With PBEsol, we obtain for NiCu5Al4 [P3m1] an a of 2.657 Å and a cell parameter along the c axis of 21.16 Å.

With r²SCAN, we obtain for the neutral Se self-interstitial (Se(i)) in Ta3MoS6Se2 [Imm2, #44] (24-atom supercell) a DOS near E_F (about ±0.4 eV) of 0.317 states/eV per atom.

With AM05, we obtain for the (010) surface of Ca2YAu2AgIn3 [Amm2] (13.5 Å film) (remark: doubtful: it includes the strain energy of another functional's geometry) a surface energy per unit area of 1.1 J m⁻².

Calculations on a neutral Hf-on-Pt antisite (Hf(Pt)) in HfTiPtS6 [P3m1, #156] (36-atom supercell) with DD-RSH-CAM yield a calculated largest energy gap near the Fermi level of 1.158 eV and a calculated highest occupied to lowest unoccupied eigenvalue gap of 1.158 eV.

Calculations on Au3Ag4(010) [Immm, #71] (4.1 Å thick) with HSE12s (remark: doubtful: it includes the strain energy of another functional's geometry) yield a surface energy per unit area of 0.9 J m⁻².

With PBEsol, we obtain for the (001) surface of RuNiSi [Pnma] (10.4 Å film) a surface energy per unit area of 2.8 J m⁻².

With vdW-DF2, we obtain for Ti8N3O2 [C2/m, #12] a calculated VBM–CBM gap of 0.0 eV.

With r²SCAN, we obtain for a Se-for-Cl substitution (Se(Cl)) (site 1 of 2) in Fr2TaSCl5 [I4mm, #107] (on 1 of 20 sublattice sites) an a of 7.411 Å, a cell parameter along the c axis of 10.83 Å, an average distance from the impurity site to its closest neighbour of 2.734 Å and a change in average atomic volume of 0.833 %.

With HSE06, we obtain for Sc5Co2In4(100) [Pbam, #55] (3.7 Å thick) a calculated VBM–CBM gap of 0.0 eV.

With LDA, we obtain for Tl2MnBr6 [Fm-3m, #225] a total magnetic moment per atom of 0.3 Bohr magnetons per atom.

Calculations on NbV2(10-10) [P63/mmc, #194] (13.1 Å thick) with r²SCAN yield a DOS near E_F (about ±0.2 eV) of 1.012 states/eV per atom.

Calculations on the (100) surface of Li2PtF6 [P42/mnm] (7.0 Å film) with HSE06 yield a calculated VBM–CBM gap of 0.4 eV.

With r²SCAN, we obtain for a neutral Pb vacancy (site 4 of 4) in Pb4Sn3S6Se [Cm] (42-atom cell) an average outward displacement of the defect's nearest neighbors of 0.152 Å and a largest displacement of a host atom of 0.266 Å.

Calculations on the (001) surface of Ba2CoN2 [I4/mmm] (6.3 Å film) with r²SCAN (remark: doubtful) yield a CBM depth below vacuum of 1.5 eV.

Calculations on a neutral Sb vacancy in Mg3Pd4Sb [R-3m] (32-atom cell) with PBEsol yield a DOS near E_F (about ±0.4 eV) of 0.390 states/eV per atom.

Calculations on a two-dimensional crystal of DySBr [Pmmn, #59] (2-layer) with r²SCAN+D3(BJ) (remark: doubtful) yield a cleavage energy E_cl of 0.2 J m⁻².